Computed values

Calculations on orthorhombic B₃NP₂ (Imm2) (+2% biaxial strain in the (100) plane) with DFT-PBEsol yield a lowest optical phonon at the zone centre (negative if imaginary) of 290.6 cm⁻¹.
Calculations on rock-salt tin antimonide (Fm3̄m) (+1% uniaxial strain along [001]) with DFT (r2SCAN) yield a lowest optical phonon at the zone centre (negative if imaginary) of 43.38 cm⁻¹.
With DFT-PBEsol, we obtain for hexagonal-diamond germanium (P6₃/mmc) (+0.8% uniaxial strain along [11-20]) a lowest optical phonon at the zone centre (negative if imaginary) of 45.22 cm⁻¹.
Calculations on rhombohedral ordered Ge₀.₂₅Si₀.₇₅ (R3m) with GFN1-xTB (tight binding) yield a lowest optical phonon at the zone centre (negative if imaginary) of 79.37 cm⁻¹.
Calculations on a 2D form of SnSSe with PET-MAD-S 1.6+D3(BJ) (machine-learned potential) yield a lowest optical phonon at the zone centre (negative if imaginary) of 133.6 cm⁻¹.
With PET-MAD-S 1.6 (machine-learned potential), we obtain for rhombohedral ordered Hf₀.₈Zr₀.₂N (R3̄m) a lowest optical phonon at the zone centre (negative if imaginary) of 79.12 cm⁻¹.
Calculations on trigonal germanium nitride (P31c) with PET-OMat-S (machine-learned potential) yield a lowest optical phonon at the zone centre (negative if imaginary) of 108.4 cm⁻¹.
Calculations on tetragonal InAgZr₂O₆ (I4̄2m) with MACE-MPA-0 (machine-learned potential) yield a lowest optical phonon at the zone centre (negative if imaginary) of -173.1 cm⁻¹.
With DFT-PBE, we obtain for YScSi2O7 (C2) a lowest optical phonon at the zone centre (negative if imaginary) of 121.4 cm⁻¹.
With DFT-PBE, we obtain for cubic perovskite strontium titanate a lowest optical phonon at the zone centre (negative if imaginary) of -134.8 cm⁻¹ and a mean electronic relative permittivity of 6.355. As measured, SrTiO3 (Pm-3m) has an electronic permittivity of 6.1 (from refractive index squared).
With DFT-PBEsol, we obtain for B2 AuZn (-1.2% biaxial strain in the (001) plane) a lowest optical phonon at the zone centre (negative if imaginary) of 142.4 cm⁻¹.
With PW91, we obtain for L12 AuCu3 (Pm-3m) a lowest optical phonon at the zone centre (negative if imaginary) of 127.7 cm⁻¹.
Calculations on trigonal Sc₂InN₃ (P3̄m1) (-2% uniaxial strain along [0001]) with DFT (r2SCAN) yield a lowest optical phonon at the zone centre (negative if imaginary) of 131.0 cm⁻¹, a mean electronic relative permittivity of 8.350, a long-wavelength refractive index (mean over directions) of 2.890 and a birefringence (extraordinary less ordinary index) of -0.084.
With DFT-PBE, we obtain for matlockite-type BaFCl (+1.6% biaxial strain in the (001) plane) a lowest optical phonon at the zone centre (negative if imaginary) of 75.97 cm⁻¹, a mean electronic relative permittivity of 2.903, a long-wavelength refractive index (mean over directions) of 1.704 and a birefringence (extraordinary less ordinary index) of -0.005. Experiment gives unstrained BaFCl (tetragonal, P4/nmm) a refractive index of 1.64 (single value).
Calculations on ruthenium (+1% biaxial strain in the (0001) plane) with GFN1-xTB (tight binding) yield a lowest optical phonon at the zone centre (negative if imaginary) of 155.6 cm⁻¹.
Calculations on NbWMo2 (P2/m) with PET-OMat-S (machine-learned potential) yield a lowest optical phonon at the zone centre (negative if imaginary) of 154.9 cm⁻¹.
With PET-MAD-S 1.6 (machine-learned potential), we obtain for orthorhombic ordered In₀.₅Ga₀.₅As₀.₅Sb₀.₅ (Pmm2) (+3% biaxial strain in the (001) plane) a lowest optical phonon at the zone centre (negative if imaginary) of 59.18 cm⁻¹.
Calculations on orthorhombic TaCrN₂ (Pmm2) with MACE-MPA-0 (machine-learned potential) yield a lowest optical phonon at the zone centre (negative if imaginary) of 113.2 cm⁻¹.
With GFN1-xTB (tight binding), we obtain for Sn (I4/mmm) a lowest optical phonon at the zone centre (negative if imaginary) of -25.79 cm⁻¹.
With MACE-MPA-0+D3(BJ) (machine-learned potential), we obtain for Al4SbP3 (P-43m) (+1% uniaxial strain along [001]) a lowest optical phonon at the zone centre (negative if imaginary) of 97.40 cm⁻¹.
Calculations on alpha-cuprous aluminum tetrachloride (+1% uniaxial strain along [001]) with DFT-PBEsol yield a lowest optical phonon at the zone centre (negative if imaginary) of 51.35 cm⁻¹, a mean electronic relative permittivity of 3.175, a long-wavelength refractive index (mean over directions) of 1.782 and a birefringence (extraordinary less ordinary index) of 0.050.
With r²SCAN+D4, we obtain for cubic rubidium cadmium fluoride (Pm3̄m) (on the lattice of RbZnF3) a lowest optical phonon at the zone centre (negative if imaginary) of -72.28 cm⁻¹, a mean electronic relative permittivity of 2.447, a long-wavelength refractive index (mean over directions) of 1.564 and a birefringence (extraordinary less ordinary index) of 0.000.
Calculations on rhombohedral MnTi₂ZrO₆ (R3) with PET-OMat-S (machine-learned potential) yield a lowest optical phonon at the zone centre (negative if imaginary) of 147.7 cm⁻¹.
Calculations on hexagonal gallium phosphide (P6₃mc) (on the lattice of GaAs) with MACE-MPA-0 (machine-learned potential) yield a lowest optical phonon at the zone centre (negative if imaginary) of 82.41 cm⁻¹.